DFT results

When Mo3 Nb4 Ru2 (P-3m1) is calculated with PBEsol, the cell volume per atom is 15.8 Å^3/atom.